| Crystal | Space group | Theory | Calculated energy band gap [eV] |
|---|---|---|---|
| TaNbCN | Pm, #6 | r2SCAN | 0.00 |